Simulation summary

## trigonal Ga5InP3Sb3 (P3m1), lattice parameters set to InAl5P3Sb3 values
r²SCAN results
mean distance to the closest neighbouring atom: 2.485 Å
average Ga-site bond length (4 nearest neighbors): 2.534 Å

## Zr2InN (P63/mmc), +1.5% biaxial strain in the (0001) plane, other dimensions held
r²SCAN results
mean distance to the closest neighbouring atom: 2.506 Å
shortest N–X distance (X in the first shell): 2.292 Å
maximum first-shell N–neighbour separation r_max: 2.292 Å

## LaHgHfP3 (P21/m), on the lattice of LaHgHfAs3
r²SCAN results
mean distance to the closest neighbouring atom: 2.629 Å
average distance from the P site to its first coordination shell: 2.777 Å

## La2Br4ICl (Amm2), +2.4% shear strain between [010] and [100]
r²SCAN results
mean distance to the closest neighbouring atom: 3.021 Å
shortest Cl–X distance (X in the first shell): 2.822 Å
maximum first-shell Cl–neighbour separation r_max: 2.822 Å

## hexagonal AlMo4TiC2 (P-6m2), lattice parameters set to TiNb4AlC2 values
r²SCAN results
mean distance to the closest neighbouring atom: 2.357 Å
average Mo-site bond length (3 nearest neighbors): 2.149 Å

## SrYIn4 (I-4m2)
r²SCAN results
mean distance to the closest neighbouring atom: 2.977 Å
a-axis length: 4.589 Å
lattice parameter c: 16.86 Å
average In-site bond length (3 nearest neighbors): 2.732 Å

## orthorhombic W2Ta (Cmcm), lattice parameters set to TaNb2 values
r²SCAN results
mean distance to the closest neighbouring atom: 2.801 Å
average W-site bond length (8 nearest neighbors): 2.851 Å

## rhombohedral ordered In0.2Al0.8P0.8As0.2 (R3m), +2% [1-100] uniaxial strain, lateral dimensions fixed
r²SCAN results
mean distance to the closest neighbouring atom: 2.405 Å
shortest In–X distance (X in the first shell): 2.502 Å
maximum first-shell In–neighbour separation r_max: 2.566 Å

## hexagonal In3V4 (P6/mmm), lattice parameters set to Ti4In3 values
GGA-PBEsol results
remark: doubtful: the pseudopotential, basis or grid may have caused an error
mean distance to the closest neighbouring atom: 2.537 Å

## Hg3S2Se (Pmn21), on the lattice of Cd3S2Se
r²SCAN results
mean distance to the closest neighbouring atom: 2.557 Å
average Hg-site bond length (4 nearest neighbors): 2.583 Å

## rhombohedral Ag2TeBr6 (R-3), lattice parameters set to Ag2TeCl6 values
r2SCAN+D3(BJ) results
mean distance to the closest neighbouring atom: 2.697 Å
average Br-site bond length (3 nearest neighbors): 2.773 Å

## rhombohedral Cs3PS3 (R3m), +1.5% [1-100] uniaxial strain, lateral dimensions fixed
r²SCAN results
mean distance to the closest neighbouring atom: 2.702 Å
shortest Cs–X distance (X in the first shell): 3.462 Å
maximum first-shell Cs–neighbour separation r_max: 4.456 Å

## tetragonal NaScTe2 (P-42_1m), lattice parameters set to ScAgTe2 values
HSE results
mean distance to the closest neighbouring atom: 2.851 Å
average Na-site bond length (4 nearest neighbors): 2.830 Å

## LaAlGe (P6/mmm), on the lattice of LaGaGe
r²SCAN results
mean distance to the closest neighbouring atom: 2.761 Å
average Al-site bond length (3 nearest neighbors): 2.503 Å

## cubic SnGaCu (F-43m), lattice parameters set to NiGaSn values
r²SCAN results
mean distance to the closest neighbouring atom: 2.560 Å
average Cu-site bond length (8 nearest neighbors): 2.560 Å

## rhombohedral SiZrCN (R3m), lattice parameters set to AlZrCN values
r²SCAN results
mean distance to the closest neighbouring atom: 2.140 Å
average Si-site bond length (6 nearest neighbors): 2.129 Å

## monoclinic Zn2MgPBr3 (Pm), lattice parameters set to CdZn2PBr3 values
r²SCAN results
mean distance to the closest neighbouring atom: 2.424 Å
average Mg-site bond length (4 nearest neighbors): 2.549 Å

## trigonal SnSiC (P-3m1), lattice parameters set to GeSiC values
GGA-PBEsol results
mean distance to the closest neighbouring atom: 1.920 Å
average Sn-site bond length (3 nearest neighbors): 2.111 Å

## cubic V4MoSc (F-43m), lattice parameters set to ScMoCr4 values
r²SCAN results
mean distance to the closest neighbouring atom: 2.571 Å
average V-site bond length (6 nearest neighbors): 2.436 Å

## triclinic GaPOS3 (P1), +2.4% [001] uniaxial strain, lateral dimensions fixed
r²SCAN results
mean distance to the closest neighbouring atom: 1.857 Å
shortest S–X distance (X in the first shell): 2.044 Å
maximum first-shell S–neighbour separation r_max: 2.293 Å

## orthorhombic Au2BaP4 (Fddd), ε_biax = +2% in the (010) plane, all other strains zero
HSE results
mean distance to the closest neighbouring atom: 2.429 Å
shortest Au–X distance (X in the first shell): 2.380 Å
maximum first-shell Au–neighbour separation r_max: 2.380 Å

## LuInO3 (P21/m), on the lattice of LuYO3
r²SCAN results
mean distance to the closest neighbouring atom: 2.147 Å
average In-site bond length (5 nearest neighbors): 2.160 Å

## TaGaP (P4/nmm), on the lattice of TaSiP
r²SCAN results
mean distance to the closest neighbouring atom: 2.518 Å
average Ga-site bond length (8 nearest neighbors): 2.584 Å

## Hg4Se3S (Amm2), -4.5% uniaxial strain along [010], other dimensions held
r²SCAN results
mean distance to the closest neighbouring atom: 2.566 Å
shortest S–X distance (X in the first shell): 2.512 Å
maximum first-shell S–neighbour separation r_max: 2.606 Å

## Hg5S2Te3 (Imm2), on the lattice of Cd5S2Te3
r²SCAN results
mean distance to the closest neighbouring atom: 2.668 Å
average Hg-site bond length (4 nearest neighbors): 2.726 Å

## monoclinic AuCsSe3 (C2/c), +2.4% [001]/[010] shear strain
GGA-PBEsol results
mean distance to the closest neighbouring atom: 2.638 Å
shortest Cs–X distance (X in the first shell): 3.499 Å
maximum first-shell Cs–neighbour separation r_max: 3.835 Å

## cubic AuNiTe (F-43m), lattice parameters set to NiCuTe values
r²SCAN results
mean distance to the closest neighbouring atom: 2.522 Å
average Au-site bond length (4 nearest neighbors): 2.522 Å

## Na2CuAg3Cl6 (C2), -3.6% biaxial strain in the (100) plane, other dimensions held
GGA-PBEsol results
mean distance to the closest neighbouring atom: 2.431 Å
maximum first-shell Na–neighbour separation r_max: 2.707 Å

## rhombohedral RhNa2CsCl6 (R-3), lattice parameters set to CsAg2RhCl6 values
r²SCAN results
mean distance to the closest neighbouring atom: 2.550 Å
average Na-site bond length (6 nearest neighbors): 2.776 Å

## SnGeO3 (R3m), on the lattice of ZnGeO3
r²SCAN results
mean distance to the closest neighbouring atom: 1.910 Å
average Sn-site bond length (3 nearest neighbors): 2.391 Å

## HfSnS3Se (Cm), on the lattice of HfPtS3Se
r2SCAN+D3(BJ) results
mean distance to the closest neighbouring atom: 2.555 Å
average Sn-site bond length (6 nearest neighbors): 2.596 Å

## Be2SnSiP4 (I-4), +3% biaxial strain in the (001) plane, other dimensions held
r²SCAN results
mean distance to the closest neighbouring atom: 2.277 Å
shortest P–X distance (X in the first shell): 2.223 Å
maximum first-shell P–neighbour separation r_max: 2.525 Å